Task: estimate the PBEsol on HSE06 geometries result for the Sc–Sc complex (ScSi–ScSi) in 4H-SiC (4H polytype, charge -1, spin 1/2, on the quasi-cubic site of Si and the quasi-cubic site of Si, about C1 symmetry, nucleus: Sc with 4 C at 2.09 to 2.14 Å, part of the defect, 2.09 Å from the atom with the most spin) (remark: not checked against measurements).
Answer: ⁴⁵Sc quadrupolar coupling constant CQ -8.53 MHz

Q: What does PBEsol on HSE06 geometries give for Sc on Hf's site next to Sc on Hf's site in monoclinic HfO2 in P21/c (charge -1, spin 1/2, about C1 symmetry, nucleus: Sc with 7 O at 2.06 to 2.33 Å, part of the defect, 2.17 Å from the atom with the most spin) (remark: not checked against measurements; this charge is never the stable one)?
A: The ⁴⁵Sc quadrupolar coupling constant CQ is -9.28 MHz.